First-principles data

crystal, symmetry, system, method, remark, result, experiment
BaGd₂PdO₅(1 0 1), No. 127, d_slab = 4.4 Å, DFT-PBEsol, -, E_vac − E_VBM 3.89 eV, -
Ag₂CuInSe₄(1 0 0), No. 121, d_slab = 3.6 Å, r²SCAN+SOC, -, E_vac − E_VBM 5.97 eV, -
Be₃ZnTe₂S₂, No. 35, -, PET-MAD-S 1.6 (machine-learned potential), -, V/N 19.6 Å³/atom, -
In₄Sn₅(0 1 0), No. 12, d_slab = 7.2 Å, hybrid DFT (HSE06), doubtful, DOS near EF (about ±0.2 eV) 0.256 states/eV per atom, -
LaIrZn, No. 187, -, r²SCAN+D3(BJ)-ATM+SOC, -, DOS near EF (about ±0.2 eV) 0.473 states/eV per atom; average Fermi velocity 3.956 10⁵ m/s, -
Rb₂NiBr₄Cl₂, No. 139, "Niᵢ⁰, supercell of 36 atoms", DFT (r2SCAN), -, largest atomic shift in the host crystal 0.464 Å, -
Hf2Sn2S5Se3, Pm, "Sb substituting for S (site 2 of 5), 1 in 10", r²SCAN+D3(BJ), doubtful, net μ_spin per cell 0.333 μ_B; largest atomic spin magnetic moment 0.122 μ_B, -
TaPd₂, No. 71, "As_Pd, 1 out of 18", OFR2, doubtful: it includes the strain energy of another functional's geometry, substitutional energy 0.65 eV, -
V₆IrAl, No. 200, "Vac_V⁰, supercell of 32 atoms", MS-PBEl, -, DOS near EF (about ±0.4 eV) 0.926 states/eV per atom, -
α-SrSiO₃, -, "Nb_Si (site 2 of 2), 1 out of 6", hybrid DFT (HSE06), -, unit cell dimension a 12.55 Å; lattice parameter b 7.219 Å; cell parameter along the c axis 11.03 Å; mean dopant-site bond length (CN = 4) 1.910 Å; relative change in mean atomic volume 3.350 %, -
GdPdSb, P63mc, "(10-10) surface, 3.9 Å film", PBEsol+U+SOC, doubtful: it includes the strain energy of another functional's geometry, surface energy σ 1.30 J/m^2, -
MnFeCo₆Ni₆, No. 174, -, hybrid DFT (HSE06), doubtful: it includes the strain energy of another functional's geometry, excess enthalpy over a mechanical mixture of P63/m FeCo₃Ni₃ and P63/m MnCo₃Ni₃ 4.618 meV per atom, -
Sn₅TeSe₅, No. 2, "V_Sn⁰ (site 1 of 3), supercell of 33 atoms", hybrid DFT (HSE06), -, DOS near EF (about ±0.4 eV) 0.361 states/eV per atom, -
Ag₅In, No. 189, "Ga_In, 1 out of 6", DFT-PBEsol, -, DOS near EF (about ±0.4 eV) 0.276 states/eV per atom, -
Zn3As2O6, P21/c, -, optB86b-vdW, -, electron effective mass m* 0.92 mₑ, -
ilmenite LiNbO₃, -, -, hybrid DFT (HSE06), -, calculated widest gap in the density of states around EF 5.622 eV; calculated HOMO-LUMO gap 5.622 eV, "LiNbO3 (R3c): optical gap 3.78 eV (single crystal, indirect, non-reduced crystal, optical absorption)"
K2Cu2Si3C, I4mm, -, DFT-PBEsol, -, V/N 33.5 Å³/atom, -
SrPd2GaSi, P4/nmm, "neutral Si vacancy, 40-atom cell, from the pure elements", hybrid DFT (HSE06), doubtful: it includes the strain energy of another functional's geometry, formation enthalpy 1.10 eV, -
Hf₆NbC₄N₃, No. 8, "V_Hf⁰ (site 5 of 6), 42-atom supercell, elemental reference states", hybrid DFT (HSE06), doubtful: it includes the strain energy of another functional's geometry, formation enthalpy 5.68 eV, -
Au₂Cu₁₃(0 1 0), No. 2, d_slab = 10.8 Å, hybrid DFT (HSE06), -, calculated band-gap energy 0.00 eV, -
Na₂ScO₆I, No. 148, -, MACE-MPA-0 (machine-learned potential), -, V/N 12.2 Å³/atom, -
VPd₁₄Ga, No. 123, "Vac_Pd⁰ (site 2 of 5), supercell of 32 atoms", DFT (r2SCAN), -, DOS near EF (about ±0.4 eV) 1.110 states/eV per atom; spin polarisation in the vicinity of the Fermi level 20.58 %; largest atomic spin magnetic moment 1.715 μ_B, -
Zr₂PtSi₂(1 0 0), No. 127, d_slab = 6.3 Å, HISS+SOC, doubtful: it includes the strain energy of another functional's geometry, surface energy σ 2.06 J/m^2, -
orthorhombic SiSe₂, -, "vanadium on the Si site, 1 out of 12", PET-OMat-S+D3(BJ) (machine-learned potential), -, substitutional energy 0.21 eV, -
ZrAg₂(1 0 0), No. 139, d_slab = 8.8 Å, DFT (LDA), doubtful: it includes the strain energy of another functional's geometry, surface energy σ 1.89 J/m^2, -
NaMg₂AlS₄(1 0 0), No. 121, d_slab = 12.0 Å, OFR2, -, CBM depth below vacuum 3.62 eV, -
La₂Au₃AgAl₄, No. 21, "Pb_Al (site 2 of 3), 1 out of 12", PET-OMat-S (machine-learned potential), -, substitutional energy 1.09 eV, -
Ti₃NbC₂N₂(112̄0), No. 160, d_slab = 6.1 Å, DFT-PBEsol, -, vacuum work function 3.74 eV, -
Hf8Ga2C3N3, P-3m1, "neutral C interstitial, 48-atom cell", r²SCAN+D3(BJ)-ATM, -, DOS near EF (about ±0.4 eV) 0.273 states/eV per atom, -
HfZn₈(1 0 0), No. 139, d_slab = 8.3 Å, hybrid DFT (HSE06), -, vacuum work function 4.25 eV, -
Zr₄InC₂S, No. 187, -, hybrid DFT (HSE06), -, DOS near EF (about ±0.2 eV) 0.180 states/eV per atom, -
CaYPd₄Al₂(112̄0), No. 187, d_slab = 4.3 Å, mBEEF, -, vacuum work function 3.75 eV, -